First-principles data

MoEuO₄ [I4₁/a] by hybrid DFT (HSE06) → formation energy -2.5 eV/atom
MnCaSi₂O₆ [C2/c] by r2SCAN+U → formation energy -3.0 eV/atom [measured: formation enthalpy -2947.2 kJ/mol (clinopyroxene, 298 K)]
LiNi2F5 [Cmcm] by DFT (r2SCAN) → formation energy -2.4 eV/atom
RuYCaH₆ [F4̄3m] by DFT (r2SCAN) → formation energy -0.6 eV/atom